DFT results

compound	symmetry	functional	bulk modulus [GPa]
AgNbO₄	P1̄, #2	DFT (r2SCAN)	110
AlMo₃Si₂ON₈H₃	Cm, #8	r2SCAN+D4	138
TaRu₃	P6̄m2, #187	DFT (r2SCAN)	284
LiY₂Br₃	I4/mmm, #139	DFT (r2SCAN)	28
PbHf7O16	P1	DFT (r2SCAN)	198
Na₃AlTe₃	Cmce, #64	r2SCAN+rVV10	21
Tb₄Ga₁₃	Im3̄m, #229	DFT (r2SCAN)	75
K2Zn2HfSeS4	C2/c	DFT (r2SCAN)	32
Nb4InB6S2	P-6m2	DFT (r2SCAN)	133
Ti₃HgC₂	P6₃/mmc, #194	DFT (r2SCAN)	163
BaMn₄O₈	I4/m, #87	DFT (r2SCAN)	176
Zn3GeTe5	P1	r2SCAN+rVV10	37
Sr2AuO3	C2/m	r2SCAN+rVV10	94
Sc4Ge3	I-43d	DFT (r2SCAN)	87
GeV₂O₆	P1̄, #2	r2SCAN+U	153
SrCu₂GeSe₄	P3₁21, #152	r2SCAN+rVV10	54